DFT results

transition-state theory on rev-vdW-DF2//r2SCAN+rVV10 predicts that the reaction RuCpEt(CO)2 → RuC9H10O2* (in which the surface's Si-N bond parts; RuCpEt(CO)2 = dicarbonyl(cyclopentadienyl)(ethyl)ruthenium) at a full inhibitor layer of acetic acid (bound by AcOH + NH2* → C2H3O2* + NH3; 4.3 per nm²), less one molecule per cell, on a-Si₃N₄ surface bearing 4.3 NH₂ groups and 4.3 NH groups per nm² (1.16 nm² supercell, gas pressure 10 Pa) (remark: not checked against measurements; its edge-sharing tetrahedra may be unusually reactive; one patch of a glass that a learned potential made; the slab has a lower form; with estimated vibrations) has a Arrhenius activation energy of the reaction from the adsorbed state (250 °C) of 1.43 eV, a log10 of the rate constant of the reaction from the adsorbed state in s⁻¹ (250 °C) of -2.7, a log10 of the reverse rate constant in s⁻¹ (250 °C) of 0.0 and a log10 of the forward rate per site in s⁻¹, ignoring the reverse reaction (250 °C) of -10.6.
r2SCAN+rVV10 on r2SCAN geometries predicts that one impact of a neutral 25 eV Ar atom on Si(100)-(2×1):Br with one Br per dimer Si atom (incident along the normal, on a line that passes 0.53 Å from Si 2.5 Å below the top and 1.39 Å from Si 3.8 Å below the top, slab at 0 K, at the moment of the greatest force on the projectile) (remark: not checked against measurements; one trajectory, not a mean) has a potential energy (relative to the slab at rest and the projectile far away) of 12.83 eV.
HSE06 (relaxed in HSE06) predicts that an interstitial O2 molecule in amorphous In-Zn oxide (In:Zn = 1:1) (Fermi level at the conduction band minimum, against O2 gas) (remark: a learned potential made the glass; not checked against measurements, and a related check on crystals missed; without dispersion) has a standard deviation over sites beside voids of the formation energy (charge 0) of 0.62 eV, a standard deviation over sites beside voids of the formation energy (charge -1) of 0.28 eV and a standard deviation over sites beside voids of the formation energy (charge -2) of 0.20 eV.
LDA gives Pca2_1 Hf₀.₅Zr₀.₅O₂:Si with 6.25% Si on the cation sublattice and 1.56% uncompensated O vacancies on the O sublattice (fully relaxed Hf₁₅Zr₁₅Si₂O₆₃ supercell, one special quasi-random structure) (remark: not checked against measurements; uncertain, as one strain is very soft) a Hill bulk modulus of 216 GPa and a Hill shear modulus of 85 GPa.
r2SCAN+rVV10//rev-vdW-DF2 predicts that CN-covered Al-terminated Al₃Ta(110) (periodic surface cell of 1.4 square nanometres) (remark: not checked against measurements; the surface itself rearranges; at best metastable in rev-vdW-DF2; may be far too high, as forms that rebuild the surface were set aside) has a mean formation energy per adsorbate (9.3 per nm², against CH4(g), NH3(g) and H2(g)) of 2.68 eV.
r2SCAN+rVV10 gives the removal of one surface atom as NH3(g) on pristine GaN(10-10) after adsorption of 6.1 HCl/nm² (in-plane supercell area: 0.99 nm2) (remark: not checked against measurements; an upper bound) a removal energy (at the easiest site found, with any ligands taken from the surface) of 4.64 eV.
rev-vdW-DF2//r2SCAN+rVV10 predicts that an inhibitor layer of imidazole (bound by imidazole → imidazole*) on amorphous SiO2 with 4.1 OH per nm² (1.45 nm² cell) (remark: r2SCAN+rVV10 missed its lab check on layers' densities and losses; one patch of a glass that a learned potential made; the slab has a lower form; this layer may not form) has a reaction energy per added molecule (from 0 to 0.7 per nm²) of -1.28 eV, a reaction energy per added molecule (from 0.7 to 1.4 per nm²) of -0.91 eV, a reaction energy per added molecule (from 1.4 to 2.1 per nm²) of -0.91 eV, a reaction energy per added molecule (from 2.1 to 2.8 per nm²) of -1.02 eV, a reaction energy per added molecule (from 2.8 to 3.4 per nm²) of -0.93 eV and a reaction energy per added molecule (from 3.4 to 4.1 per nm²) of -0.81 eV.
r2SCAN-D4//ωB97X-D3(BJ) predicts that the gas-phase dissociative ionization e⁻ + AuMe(CO) → Au(CO) + CH3⁺ + 2 e⁻ (remark: not checked against measurements) has a thermochemical threshold energy at 0 K of 13.46 eV.
r2SCAN+rVV10//rev-vdW-DF2 predicts that the reaction 2 Ru(dmbd)(CO)3(g) + 3 SiH4(g) → Ru2Si3(s) + 6 C2H2(g) + 6 CO(g) + 10 H2(g) (dmbd: 2,3-dimethylbutadiene) (remark: this method missed its lab check, putting depositions too far uphill) has an electronic reaction energy of 18.91 eV, a reaction free energy with each gas at 1 bar (200 °C) of 5.90 eV, a reaction free energy with each gas at 1 bar (300 °C) of 3.58 eV and a reaction free energy with each gas at 1 bar (400 °C) of 1.24 eV.
PBE0-D3(BJ) predicts that gaseous HfCl3(Me-amd) (Me-amd: N,N'-dimethylacetamidinato) has a dipole moment of 7.03 D, a HOMO energy of -6.98 eV, a calculated HOMO-LUMO gap of 5.48 eV, a zero-point energy of 353.8 kJ/mol, a standard entropy at 298 K of 538 J/(mol K) and a harmonic wavenumber of the strongest infrared band of 1604 cm-1.
r2SCAN on HSE06 geometries gives the hydrogen-fluorine pair (Hᵢ–Fᵢ) in m-zirconium(IV) oxide (charge +1, spin 1/2, about C1 symmetry, nucleus: F with 2 O at 2.14 to 2.31 Å and 3 Zr at 2.25 to 2.47 Å, part of the defect, 2.14 Å from the atom with the most spin) (remark: in a test radical the isotropic part was over 25% off the all-electron value) an isotropic ¹⁹F hyperfine coupling a of 323 MHz and an axial ¹⁹F hyperfine coupling b (A∥ = a + 2b) of 158 MHz.
r2SCAN+rVV10 predicts that polar orthorhombic (Pca21) Hf0.5Zr0.5O2 with Ge on 6.25% of the cation sites (stress-free, one quasi-random Hf15Zr15Ge2O64 cell, uniform polarization reversal with the polar and spacer layers swapping roles) has a mean travel of the anions relative to the cations of 0.478 Å and an effective charge of an anion over its travel of -1.93 e.
r2SCAN+rVV10 predicts that clean Si₀.₅Ge₀.₅(100)-p(2×2) with buckled dimers and adsorbed SiH₂I₂ (coverage 0.82 per nm², reacted: split into SiH2I (on Ge and Si) and I (on Si), 1 I-Si bond opened) (remark: this method missed its lab check; one random arrangement of the alloy; other products may be lower) has a reactive adsorption energy from the gas (negative if exothermic) of -2.73 eV.
RPBE on r2SCAN geometries predicts that Au on Ta's site in amorphous Ta50N32O18 (mean over sites) (remark: not checked against measurements; a learned potential made the glass; only 1 site gave a value; sites were chosen for an easy hop of the host's atom) has an activation energy of the vacancy hop relative to Ta's own (barrier difference less binding) of 0.19 eV.
RPBE on rescaled r2SCAN geometries gives a free-standing (110) slab, 1.48 nm thick, of IrAl in Pm-3m (7 monolayers) a density of states at the Fermi level of 0.283 states/(eV atom).
HSE06 predicts that Pca2₁ Hf₀.₅Zr₀.₅O₂ with Lu on 12.5% and Ta on 12.5% of the cation sites (fully relaxed Hf₁₂Zr₁₂Lu₄Ta₄O₆₄ supercell, one special quasi-random structure) (remark: not checked against measurements) has a lattice constant a of 5.262 Å, a lattice constant b of 5.051 Å and a lattice constant c of 5.082 Å.